First-principles data

With r2SCAN+rVV10, we obtain for melt-quenched amorphous Ti-W-Si-Nb-O (cation ratio Ti:W:Si:Nb = 51:22:15:12) (remark: a learned potential made the glass) a minimum thermal conductivity κ_min at 300 K from the Cahill model of 0.92 W/m-K, a Cahill minimum lattice thermal conductivity κ_min at high temperature of 1.0 W/m-K, a longitudinal wave velocity of 4.92 km s⁻¹ and a shear wave velocity of 2.69 km s⁻¹.

With r2SCAN+rVV10, we obtain for melt-quenched amorphous Zr/Zn-doped SnO2 (14 cation % Zr and 6 cation % Zn) (remark: a learned potential made the glass) a minimum thermal conductivity κ_min at 300 K from the Cahill model of 1.0 W/m-K, a Cahill minimum lattice thermal conductivity κ_min at high temperature of 1.1 W/m-K, a longitudinal wave velocity of 5.44 km s⁻¹ and a shear wave velocity of 2.82 km s⁻¹.